Computed values

- Ru2Si (No. 62), relaxed using the r2SCAN functional, b the shortest axis and c the longest: r2SCAN+SOC areal ballistic conductance for transport normal to the (001) plane 0.486 ×10¹⁵ S/m², areal ballistic conductance for transport normal to the (100) plane 0.469 ×10¹⁵ S/m², areal ballistic conductance for transport normal to the (010) plane 0.732 ×10¹⁵ S/m², areal ballistic conductance for transport normal to the (110) plane 0.638 ×10¹⁵ S/m², areal ballistic conductance for transport normal to the (101) plane 0.503 ×10¹⁵ S/m², areal ballistic conductance for transport normal to the (011) plane 0.670 ×10¹⁵ S/m²
- Mo3Al2C (P4132), r2SCAN structure: r2SCAN+SOC areal ballistic conductance for transport normal to the (001) plane 0.314 ×10¹⁵ S/m², areal ballistic conductance for transport normal to the (110) plane 0.300 ×10¹⁵ S/m², areal ballistic conductance for transport normal to the (111) plane 0.304 ×10¹⁵ S/m²
- LaNiSn (No. 62), r²SCAN geometry, b < c < a setting: r2SCAN areal ballistic conductance for transport normal to the (111) plane 0.330 ×10¹⁵ S/m²
- Lu3Pt4 (No. 148), r2SCAN lattice parameters and atomic positions: HSE06 areal ballistic conductance for transport normal to the (0001) plane 0.315 ×10¹⁵ S/m², areal ballistic conductance for transport normal to the (10-10) plane 0.303 ×10¹⁵ S/m², areal ballistic conductance for transport normal to the (11-20) plane 0.304 ×10¹⁵ S/m², areal ballistic conductance for transport normal to the (10-11) plane 0.315 ×10¹⁵ S/m²